First-principles data

HISS predicts that V4InC2Sb (P-6m2) has a DOS within ~0.4 eV of E_F of 0.411 states/eV per atom.
HSE12s gives neutral Sn(Cu) in Cu6SnO8 (Fm-3m) (30-atom cell) (remark: doubtful: the run may have ended in a false, metastable or unconverged electronic or spin state) a DOS within ~0.4 eV of E_F of 0.324 states/eV per atom.
r2SCAN-L gives Mo substituting for V in BaV2P2 (I4/mmm) (1 in 10) a DOS within ~0.4 eV of E_F of 0.651 states/eV per atom.
HSE12s predicts that neutral Ba(Sr) in BaSrZn2 (R3m) (28-atom cell) has a DOS within ~0.4 eV of E_F of 0.875 states/eV per atom.
HSE06 predicts that Cd substituting for In in SrScPt2In (I-4m2) (1 in 5) has a DOS within ~0.4 eV of E_F of 0.484 states/eV per atom.
r2SCAN+SOC gives Ta(Ti) in Cu3Au-type TiIr3 (1 in 8) a DOS within ~0.4 eV of E_F of 0.647 states/eV per atom.
r2SCAN gives Hg(Ga) in Hf2Zn2Ga (P4/mbm) (1 in 6) a DOS within ~0.4 eV of E_F of 0.404 states/eV per atom.
r2SCAN+SOC predicts that Au(Pt) in Zr2PtSi2 (P4/mbm) (1 in 6) has a DOS within ~0.4 eV of E_F of 0.396 states/eV per atom.